Computed values

MgSc4PtCu2 [R-3m], (10-10) surface, 6.7 Å film; r²SCAN+D3(BJ)-ATM; workfunction: 3.38 eV
BaInP [P4/nmm], (100) facet, film thickness 11.3 Å; PBEsol; γ_surf: 0.61 J/m2
AuBe₁₂ [I4/mmm], neutral N at an interstitial site (Nᵢ), 52 atoms/cell; PBEsol; near-Fermi-level density of states (DOS, window half-width ≈ 0.4 eV): 0.201 states/eV per atom
C₆NbTa₄V [P3m1]; r2SCAN; a: 3.132 Å; c: 15.25 Å